- MgZnSe2 [R-3m]: r2SCAN meta-GGA lattice constant a 3.818 Å, lattice constant c 18.68 Å
- Te2Se [P1], Te-site I, 1 out of 18: GGA-PBE lattice constant a 4.408 Å, lattice constant b 4.401 Å, lattice constant c 5.785 Å, mean distance from the doped site to its 2 nearest neighbours 3.225 Å, change in volume per atom -1.060 %
- Mo4S5SeTe2 [P3m1]: PBE+D3(BJ) lattice constant a 3.247 Å, lattice constant c 25.07 Å
- RuNiSi2 [P21], Au substituting for Ni, under -2% of biaxial strain in the (001) plane, 1 in 8: GGA-PBEsol lattice constant a 4.467 Å, lattice constant b 4.510 Å, lattice constant c 4.719 Å, mean distance from the doped site to its 13 nearest neighbours 2.676 Å, change in volume per atom 1.420 %
- SnGe7Se8 [Cm], Se-site Bi (site 6 of 6), 1 out of 16: r2SCAN+rVV10 lattice constant a 9.102 Å, lattice constant b 7.724 Å, lattice constant c 11.05 Å, mean distance from the doped site to its 3 nearest neighbours 2.780 Å, change in volume per atom 0.802 %
- ZrTi3O8 [Pm]: DFT-LDA lattice constant a 5.995 Å, lattice constant b 3.754 Å, lattice constant c 9.136 Å, density 2.931 g/cm³, mean distance to the nearest neighbour 1.845 Å, β of the conventional cell 90.85 °
- HfTi3AlN3 [P-3m1]: DFT-LDA lattice constant a 2.995 Å, lattice constant c 23.50 Å
- MgZn2O3 [P3m1], O-site N (site 3 of 6), 5.56% N substitution: GGA-PBEsol lattice constant a 3.253 Å, lattice constant c 15.55 Å, mean distance from the doped site to its 4 nearest neighbours 1.962 Å, change in volume per atom 0.098 %
- InAl2N3 [P3m1]: GGA-PBE lattice constant a 3.254 Å, lattice constant c 8.083 Å
- Co3Ru [P63/mmc], Ru-site Ir, 1 out of 6: GGA-PBEsol lattice constant a 5.022 Å, lattice constant c 4.005 Å, mean distance from the doped site to its 12 nearest neighbours 2.508 Å, change in volume per atom 0.534 %
- ScAl3O6 [R3], O-site N (site 2 of 2), 16.7% N substitution: r2SCAN meta-GGA lattice constant a 4.928 Å, lattice constant c 13.38 Å, mean distance from the doped site to its 4 nearest neighbours 2.010 Å, change in volume per atom 2.806 %
- InCu3O2 [P2]: GGA-PBE lattice constant a 4.644 Å, lattice constant c 9.687 Å, β of the conventional cell 102.0 °
- RbKH2 [R-3m], K-site Na, 1 out of 7: GGA-PBE lattice constant a 4.097 Å, lattice constant c 20.14 Å, mean distance from the doped site to its 6 nearest neighbours 2.709 Å, change in volume per atom -2.647 %
- AuCuSn2 [R3], Au-site Ga (site 1 of 3), 1 out of 6: GGA-PBEsol lattice constant a 7.408 Å, lattice constant c 15.54 Å, mean distance from the doped site to its 8 nearest neighbours 2.775 Å, change in volume per atom 0.297 %
- CsSbO3 [Pm-3m], Sn substituting for Sb, 1 in 8: r2SCAN meta-GGA lattice constant a 4.145 Å, mean distance from the doped site to its 6 nearest neighbours 2.149 Å, change in volume per atom 0.901 %
- Ti2HfCN2 [P-3m1], Ti-site vanadium, 1 out of 8: DFT-LDA lattice constant a 3.064 Å, lattice constant c 7.370 Å, mean distance from the doped site to its 6 nearest neighbours 2.134 Å, change in volume per atom -0.752 %